DFT results

optB86b-vdW predicts that InSbSnS in R3m, #160 (remark: doubtful: it includes the strain energy of another functional's geometry) has an E_form of -0.25 eV atom⁻¹.
DFT-HSE06 predicts that a CuCdGaS3(010) slab in Cm, #8 (3.8 Å film) has a calculated electronic band gap of 2.79 eV.
DFT-HSE06 predicts that a VSiO3(001) slab in C2/c, #15 (9.9 Å film) (remark: not the ground state) has an E_vac − E_CBM of 4.19 eV.
OFR2 gives F substituting for N (next to 2 Nb, 1 Ti and 3 W) in TiNbW2N4 in Amm2 (1 in 12) an electronic density of states near the Fermi level (within about 0.4 eV) of 0.274 states/eV per atom.
DFT-PBEsol gives the (110) surface of HfNbN2 in Pbcm (8.0 Å film) an electronic density of states near the Fermi level (within about 0.2 eV) of 0.504 states/eV per atom.
DFT-HSE06 predicts that V2NbTa2C5 in R-3m, #166 has an electronic density of states near the Fermi level (within about 0.4 eV) of 0.324 states/eV per atom.
DFT-PBEsol gives an AgCuF3(100) slab in Pnma, #62 (8.3 Å film) (remark: doubtful: the cells may differ in a second way, such as a distortion that only some of them made, so their differences needn't come from the stated change) a separation of the closest pair of atoms of 1.838 Å.
optB86b-vdW gives a neutral Au-on-In antisite in Au4Cu3In in C2/m (32-atom cell) (remark: doubtful) an electronic density of states near the Fermi level (within about 0.4 eV) of 0.323 states/eV per atom.
DFT-r2SCAN gives a Sb_Se center (next to 1 Cu) in SrYCuSe3 in P21/m, #11 (1 in 12) an a-axis lattice constant of 8.664 Å, a unit cell dimension b of 4.075 Å, a lattice parameter c of 9.146 Å, an average distance from the dopant site to its nearest neighbor of 2.567 Å and a ΔV/V (per-atom volumes) of 2.255 %.
DFT-HSE06 gives a FePtCu2(110) slab in P4mm, #99 (5.7 Å film) an electronic density of states near the Fermi level (within about 0.2 eV) of 0.344 states/eV per atom, a spin polarization near the Fermi level of -20.56 % and a max. atomic spin moment m_s of 3.526 μ_B.
DFT-HSE06 predicts that a SrMgAu2Ga2(10-10) slab in P-3m1, #164 (3.9 Å film) has a WF of 3.72 eV.
DFT-r2SCAN predicts that Pd2Ag5 in C2/c, #15 has an E_form of -0.06 eV atom⁻¹.
DFT (LDA) predicts that a CoWP2(11-20) slab in P63/mmc, #194 (8.2 Å film) has a surface formation energy of 2.85 J m-2.
DFT-HSE06 gives a Pb2CdSe2Te(010) slab in Immm, #71 (9.1 Å film) a calculated minimum direct energy gap of 0.882 eV.
DFT-PBEsol gives a Zr2AuAg(100) slab in I4/mmm, #139 (6.3 Å film) (remark: doubtful) an electronic density of states near the Fermi level (within about 0.2 eV) of 1.229 states/eV per atom.
DFT-HSE06 predicts that a Se_S center (next to 1 Ga and 3 Rh) in Rh5GaS8 in F222, #22 (1 in 16) has a ΔE_sub of 0.30 eV.
SG4 gives a Ba2TaAs3(100) slab in Cmcm, #63 (12.8 Å film) (remark: doubtful) an electronic density of states near the Fermi level (within about 0.2 eV) of 0.301 states/eV per atom.
DFT-PBEsol predicts that a neutral Mg vacancy in MgPd5Bi in P4/mmm (28-atom cell, from the pure elements) has a defect formation enthalpy ΔH_f of 3.72 eV.
r²SCAN+rVV10 gives a Hg_Zn center (site 1 of 2) in MgCd4Zn2Te7 in Imm2, #44 (1 in 4) a calculated widest band gap in the vicinity of the Fermi level of 1.195 eV and a calculated occupied-unoccupied gap of 1.195 eV.
DFT-HSE06 predicts that a SrSiV2O8(10-10) slab in P-3, #147 (9.2 Å film) has a calculated electronic band gap of 4.51 eV.
r²SCAN+SOC predicts that a neutral V_Ge center (site 5 of 5) in Ge13Si in R3, #146 (42-atom cell, Si-rich) (remark: doubtful: it includes the strain energy of another functional's geometry) has a defect formation enthalpy ΔH_f of 3.13 eV.
DFT-HSE06 gives a Fe_Au center in Ni4AuS8 in F-43m, #216 (1 in 4) a ΔE_sub of -0.09 eV.
DFT-HSE06 gives a neutral Pb_Cl center in RbPbSbCl6 in P312, #149 (27-atom cell) (remark: doubtful) a calculated widest band gap in the vicinity of the Fermi level of 1.573 eV.
DFT-PBEsol gives a LaVO3(100) slab in Pnma, #62 (11.0 Å film) (remark: not the ground state) a WF of 3.18 eV.
r²SCAN+rVV10 gives a neutral Sn_Se center (site 4 of 4) in Pb5Sn2Se7 in Immm, #71 (28-atom cell) (remark: doubtful: the moment doesn't fit the electron count, so bands are partly filled on this k-mesh) a total magnetic moment per cell of 0.802 μ_B and a max. atomic spin moment m_s of 0.187 μ_B.
DFT-PBEsol predicts that a Ru_Ga center (site 2 of 2) in CaGa4O7 in C2/c, #15 (1 in 16) has a ΔE_sub of 5.37 eV.
DFT-r2SCAN predicts that a neutral Ta_Ti center (site 3 of 3) in Ti3Ta4SiC4 in P3m1, #156 (48-atom cell) has a mean outward NN displacement Δr around the defect of 0.015 Å and a largest host-atom relaxation distance of 0.020 Å.
PET-OMAD-S (machine-learned potential) gives a BaMgAu2Zn(100) slab in I-4m2, #119 (8.7 Å film) a surface formation energy of 0.72 J m-2.
GAM gives Pt11In5 in P2/m an electronic density of states near the Fermi level (within about 0.4 eV) of 0.463 states/eV per atom.
DFT-PBEsol gives the (11-20) surface of HoCuPb in P63mc (4.6 Å film) (remark: doubtful) an electronic density of states near the Fermi level (within about 0.2 eV) of 1.679 states/eV per atom.
DFT-HSE06 predicts that an ordered Si0.5Ge0.5(010) slab in P21/m, #11 (3.9 Å film, hydrogen-capped) has a calculated electronic band gap of 2.82 eV. In experiments on Si0.5Ge0.5 (alloy, amorphous), the optical gap is 1.45 eV (film, hydrogenated a-Si,Ge:H, about 50 at.% Ge, glow discharge, Tauc plot).
DFT-PBEsol predicts that an As_N center (next to 1 Al, 1 Ge and 2 Mg) in MgAl2GeN4 in Pm, #6 (1 in 16) has a ΔE_sub of 4.59 eV.